{"formula": "β-Si₃N₄(0001) slab terminated by 6.0 NH₂ and 6.0 NH per square nanometer of surface", "case": "Si atom (in Cl4H2NSi2; bonded to N, Cl and Si, and to N of the surface) of the adsorbed product of the step N-Si(SiCl3)Cl2* + NH3 → N-Si(SiCl3)Cl(NH2)* + HCl (earlier: Si2Cl6 binds at N-H and loses Cl as HCl; SiCl3 = trichlorosilyl), adsorption density 0.67 nm⁻²", "xc": "r2SCAN+rVV10", "remark": "the product may have lower forms", "r(Si-N) [Å]": 1.69, "r(Si-Cl) [Å]": 2.09, "interatomic distance between bonded Si atoms [Å]": 2.35, "Si(adsorbate)-N(surface) bond distance [Å]": 1.69, "height along the surface normal, measured from the adsorbate-free slab's topmost heavy atom [Å]": 1.7}